First-principles data

When a bilayer of WSSe (S-W-Se from the bottom) on WSSe (Se-W-S from the bottom) sliding from AbA BcB to AbA CaC stacking (4 GPa out-of-plane compression, bottom-to-top site notation, anions capitalized) is calculated with DFT-LDA (remark: not checked against measurements), the second-order 2D elastic constant C11 of a single sheet is 145.8 N/m and the second-order 2D elastic constant C12 of a single sheet is 27.4 N/m.